Relaxed structures from a DFT study of these cases:
- cleavage on the (111) plane of SiC (F-43m)
- the (111) surface of SiC (F-43m); cut between atomic planes 1.89 Å apart, with Si outermost on one side and C on the other

They can include metastable forms, forms that only their symmetry keeps from distorting, and reference structures, such as a clean host or a free molecule. Many lattices were held, and may come from another functional. Learned potentials proposed many of the starting structures, and made any amorphous part.

A slab (16 C and 16 Si atoms), relaxed in r2SCAN with the first 8 atoms held:
32
Lattice="3.0794 0 0 0 5.3336 0 0 0 30.7" pbc="T T F"
C 1.54 0.889 13.793
C 0 3.556 13.793
Si 0 1.778 14.421
Si 1.54 4.445 14.421
C 0 1.778 16.307
C 1.54 4.445 16.307
Si 0 0 16.936
Si 1.54 2.667 16.936
C 0 0.915 6.136
Si 1.54 0.032 6.266
Si 0 2.523 7.079
C 1.54 3.683 7.094
C 1.54 4.374 8.646
C 0 1.862 8.858
Si 0 0.008 9.253
Si 1.54 2.679 9.512
C 0 5.319 11.205
C 1.54 2.677 11.35
Si 1.54 0.875 11.885
Si 0 3.566 11.925
C 1.54 2.671 18.817
C 0 5.322 18.828
Si 1.54 0.897 19.424
Si 0 3.538 19.475
C 1.54 0.899 21.271
C 0 3.505 21.41
Si 1.54 4.469 21.93
Si 0 1.685 22.001
C 0 1.101 23.978
Si 1.54 5.304 24.068
Si 0 2.774 24.807
C 1.54 3.655 24.956
